First-principles data

According to r2SCAN, the manganese cobalt silicide Mn4Co5Si4 (space group P-43m, No. 215) (elements: metals) has a formation energy of the most stable exchange antisite pair of 0.80 eV.
According to DD-r2SCANH with spin-orbit coupling, Ba7I2F12 (space group P-6, No. 174) has a smallest vertical gap relative to the band gap Eg, both from DD-r2SCANH of 0.00 eV.
According to r2SCAN, Ni2Zn14Si17P31 (space group P2, No. 3) has a formation energy of -0.36 eV atom⁻¹.
According to HSEsol, Mg5O4Te (space group C2) has a calculated minimum direct energy gap of 2.65 eV, a D_calc of 2.95 g cm⁻³ and an energy above the lowest-energy combination of other phases of 469 meV atom⁻¹.
At the r2SCAN level, LiIn7Ge7O24(SO4) (space group P1, No. 1) shows a D_calc of 5.33 g cm⁻³, an energy above the lowest-energy combination of other phases of 50 meV atom⁻¹ and a crystal binding energy relative to isolated atoms of 4.67 eV atom⁻¹.
At the HSE06 level, the lithium technetium oxide LiTcO4 (space group Cmcm, No. 63) shows a calculated minimum direct energy gap of 4.47 eV.
According to r2SCAN, the (110) surface of BaSr3O4 (space group Pm-3m) has a surface energy σ of 0.76 J/m^2.
According to r2SCAN, the strontium zirconium oxide Sr4Zr3O10 (space group Pbca, No. 61) has a shear modulus G of 73 GPa and a Young's modulus (Y) of 187 GPa.